First-principles data

Task: estimate the DFT-r2SCAN result for tetragonal Mn1 Ni15 Sb4 [P4/mmm].
Answer: mean Mn Bader volume 10.3 Å^3, mean Ni Bader volume 11.4 Å^3 and mean Sb Bader volume 16.2 Å^3

Q: What does DFT-r2SCAN give for La2RuPdN [P4/mmm]?
A: The mean La Bader volume is 21.5 Å^3, the mean Ru Bader volume is 22.2 Å^3, the mean Pd Bader volume is 28.1 Å^3 and the mean N Bader volume is 11.1 Å^3.

Q: What does DFT-r2SCAN give for tetragonal As1 Ba1 Cu1 F1 [P4/nmm]?
A: The mean Ba Bader volume is 24.6 Å^3, the mean Cu Bader volume is 14.3 Å^3, the mean As Bader volume is 27.8 Å^3 and the mean F Bader volume is 15.0 Å^3.

Q: What does r²SCAN+rVV10 give for monoclinic Ba2 Pb1 Se4 Sr1 [P2/m]?
A: The mean Ba Bader volume is 27.8 Å^3, the mean Sr Bader volume is 19.9 Å^3, the mean Pb Bader volume is 27.1 Å^3 and the mean Se Bader volume is 39.9 Å^3.

Task: estimate the DFT-r2SCAN result for BaNbF7 [P21/m].
Answer: mean Ba Bader volume 23.4 Å^3, mean Nb Bader volume 8.5 Å^3 and mean F Bader volume 14.1 Å^3

Q: What does DFT-r2SCAN give for tetragonal Nb7 V1 [I4/mmm]?
A: The mean Nb Bader volume is 18.1 Å^3 and the mean V Bader volume is 14.1 Å^3.

Task: estimate the DFT-r2SCAN result for Sr3RuC4 [C2/m].
Answer: mean Sr Bader volume 18.8 Å^3, mean Ru Bader volume 25.4 Å^3 and mean C Bader volume 16.9 Å^3

Task: estimate the DFT-r2SCAN result for tetragonal La2 Pt1 Zn7 [P-4m2].
Answer: mean La Bader volume 22.8 Å^3, mean Pt Bader volume 24.4 Å^3 and mean Zn Bader volume 17.6 Å^3

Q: What does DFT-r2SCAN give for SrPdAg3 [P21/m]?
A: The mean Sr Bader volume is 18.7 Å^3, the mean Pd Bader volume is 22.4 Å^3 and the mean Ag Bader volume is 21.6 Å^3.

Task: estimate the DFT-r2SCAN result for Ta4ZnGa [P4/mcc].
Answer: mean Ta Bader volume 17.1 Å^3, mean Zn Bader volume 15.0 Å^3 and mean Ga Bader volume 16.3 Å^3

Task: estimate the DFT-r2SCAN result for triclinic Ag3 Mg4 Mo6 O24 [P-1].
Answer: mean Ag Bader volume 18.7 Å^3, mean Mg Bader volume 4.7 Å^3, mean Mo Bader volume 10.9 Å^3 and mean O Bader volume 16.0 Å^3

Q: What does r²SCAN+rVV10 give for orthorhombic Se5 Sn1 Te1 Tl2 [Cmc2_1]?
A: The mean Tl Bader volume is 28.5 Å^3, the mean Sn Bader volume is 20.7 Å^3, the mean Te Bader volume is 24.1 Å^3 and the mean Se Bader volume is 31.8 Å^3.